Within r2SCAN ΔSCF on r2SCAN+rVV10 geometries, a surface Ti atom (bonded to 6 O; 1.5 Å below the adsorbate-free surface's top heavy atom; one of 2 alike) beside intact adsorbed HfBr4 on hydroxylated anatase TiO2(001), with 4.7 terminal OH per nm² (coverage 0.78 per nm²) (remark: its lab check passed, but had no case like this; the real surface's full reconstruction is left out; less sure, as electrons probably drifted into a level that the hole pulls down; less sure for a transition metal in a compound) is found to have a core-level Ti 2p3/2 binding-energy shift (relative to the substrate's own line) of -0.37 eV and a final-state (screening) part of the Ti 2p3/2 shift (relative to the substrate's own line) of 0.20 eV.